Formula; Case; Functional; Remark; Result
gaseous Te(CF3)2; name: bis(trifluoromethyl)tellurium; CCSD(T)//ωB97X-D3(BJ); not checked against measurements; "vertical ionization energy 9.71 eV; adiabatic ionization energy 9.42 eV; vertical electron affinity 0.33 eV; adiabatic electron affinity 1.23 eV; anion vertical detachment energy 2.98 eV"
gaseous Pt(OH)(acac); name: (acetylacetonato)(hydroxo)platinum; ωB97M-V//ωB97X-D3(BJ); not checked against measurements; "vertical ionization energy 8.30 eV; adiabatic ionization energy 7.87 eV; vertical electron affinity 0.94 eV; adiabatic electron affinity 1.61 eV; anion vertical detachment energy 2.26 eV"
gaseous V(NtBu)F3; name: (tert-butylimido)trifluorovanadium; ωB97M-V//ωB97X-D3(BJ); "not checked against measurements; the double hybrid and the other functionals disagree"; vertical ionization energy 10.63 eV
gaseous Cr(C2H4)(CO)4; name: tetracarbonyl(ethylene)chromium; r2SCAN-D4//ωB97X-D3(BJ); "not checked against measurements; this method's vertical and adiabatic electronic energies are in an impossible order, so at least one is poor"; vertical ionization energy 8.03 eV
gaseous W(CO)4(NCMe); name: (acetonitrile)tetracarbonyltungsten; ωB97M-V//ωB97X-D3(BJ); not checked against measurements; "vertical ionization energy 7.74 eV; adiabatic ionization energy 6.93 eV; vertical electron affinity 0.79 eV; anion vertical detachment energy 2.07 eV"
gaseous SbMe2(NHtBu); name: (tert-butylamido)dimethylantimony; CCSD(T)//ωB97X-D3(BJ); not checked against measurements; "vertical ionization energy 8.29 eV; adiabatic ionization energy 7.46 eV"
gaseous CoCp(chd); name: (1,3-cyclohexadiene)(cyclopentadienyl)cobalt; B2GP-PLYP-D3(BJ)//ωB97X-D3(BJ); "not checked against measurements; the double hybrid and the other functionals disagree; spin-contaminated"; "vertical ionization energy 8.03 eV; adiabatic ionization energy 7.30 eV; anion vertical detachment energy 1.12 eV"
gaseous Nb(SiMe3)Cl4; name: tetrachloro(trimethylsilyl)niobium; PBE0-D3(BJ)//ωB97X-D3(BJ); not checked against measurements; "vertical ionization energy 8.61 eV; adiabatic ionization energy (the cation is rearranged) 6.69 eV; vertical electron affinity 2.12 eV; adiabatic electron affinity 2.58 eV; anion vertical detachment energy 2.98 eV"
gaseous In(NH2)(NHtBu)2; name: amidobis(tert-butylamido)indium; r2SCAN-D4//ωB97X-D3(BJ); not checked against measurements; "vertical ionization energy 7.21 eV; adiabatic ionization energy 7.03 eV; adiabatic electron affinity 0.79 eV; anion vertical detachment energy 1.47 eV"
gaseous CoCp(C2Me2)(CO); name: (2-butyne)(carbonyl)(cyclopentadienyl)cobalt; B2GP-PLYP-D3(BJ)//ωB97X-D3(BJ); "not checked against measurements; the double hybrid and the other functionals disagree"; vertical ionization energy 7.70 eV
gaseous WF4Cl2; name: dichlorotetrafluorotungsten; CCSD(T)//ωB97X-D3(BJ); not checked against measurements; "vertical ionization energy 12.53 eV; adiabatic ionization energy 11.27 eV; vertical electron affinity 3.43 eV; adiabatic electron affinity 3.74 eV; anion vertical detachment energy 4.06 eV"
gaseous CoCp(CO)(OH2); name: aqua(carbonyl)(cyclopentadienyl)cobalt; ωB97M-V//ωB97X-D3(BJ); "not checked against measurements; a ground state's spin is unsure; spin-contaminated"; "vertical ionization energy 6.71 eV; adiabatic electron affinity (the anion is in loosely held pieces) 0.95 eV"